Calculated properties

Q: What does r2SCAN meta-GGA give for an O atom (bonded to 1 In and 3 Zn at 1.94 to 2.12 Å) (the 3rd highest in coupling of 3 such) in amorphous oxide of In and Zn in the atomic ratio 1:2 (no defects, quench #1) (remark: such values missed their lab check; a learned potential made the glass)?
A: The nuclear quadrupole coupling constant C_Q of ¹⁷O is -2.11 MHz and the quadrupolar asymmetry is 0.51.

Task: estimate the r2SCAN+rVV10 result for HfCl4 adsorbed on a full inhibitor layer of butylphosphonic acid (bound by BuPO3H2 → PC4H10O3* + ½ H2; 5.9 per nm²) on clean Mo(110) surface (surface cell area 1.54 nm²) (remark: not checked against measurements).
Answer: molecular adsorption energy (negative if bound) -0.36 eV

Task: estimate the PBEsol + Boltzmann transport with a constant mean free path result for Ca₄Ni₄Ge₃ [Cmcm] (r2SCAN-optimized geometry with lattice parameters a < b < c) (remark: not checked against measurements).
Answer: orbital contribution to the transverse MR ratio (3-axis avg., B·λ = 100 T·nm) 4.1 %, orbital contribution to the transverse MR ratio (3-axis avg., B·λ = 1000 T·nm) 83 %, longitudinal orbital magnetoresistance Δρ/ρ at Bℓ = 100 T nm, averaged over three axes 3.0 % and longitudinal orbital magnetoresistance Δρ/ρ at Bℓ = 1000 T nm, averaged over three axes 36 %

Q: What does RPBE ΔSCF on r2SCAN+rVV10 geometries give for a C atom (bonded to H, 2 C and Pt; one of 4 alike) of gaseous (1,5-cyclooctadiene)dimethylplatinum (PtMe2(cod)) (isolated molecule) (remark: its lab check passed, but lacked some of these elements)?
A: The binding energy E_b of the carbon 1s level with respect to the vacuum level on a scale anchored to one measured peak is 290.08 eV and the C 1s core-level shift with respect to C bound to 4 H atoms in gaseous CH₄ is -0.76 eV.